Calculated properties

compound  symmetry  system  functional  result
wurtzite AlN  P63mc  hafnium dopant on an aluminum site neighboring a zinc dopant on an aluminum site (Hf_Al–Zn_Al), q = -1, S = 1/2, approximate Cs symmetry  HSE  summed spin population Σρ(Al) 0.35 electrons; summed spin population Σρ(Hf) 0.33 electrons; summed spin population Σρ(N) 0.32 electrons; summed spin population Σρ(Zn) 0.00 electrons
theta-Al2O3  -  gallium dopant on an aluminum site neighboring a vacancy on the oxygen sublattice (Ga_Al–V_O), -1 charge state, total spin 1/2, 4-coordinate Al site (average Al–O distance 1.77 Å) and 3-coordinate O site (average O–Al distance 1.79 Å), approximate point group C1  r2SCAN on HSE06 geometries  summed spin population Σρ(Al) 0.51 electrons; summed spin population Σρ(Ga) 0.16 electrons; summed spin population Σρ(O) 0.33 electrons